Calculated properties

formula & case & method & defect bond length d_F-B from a single-k-point calculation in the 64-site supercell [angstrom] \\
\hline
germanium-I & F–B defect pair (F$_{\mathrm{i}}$–B$_{\mathrm{Ge}}$), at the measured lattice, charge 0, Cs symmetry & RPBE & 1.485 \\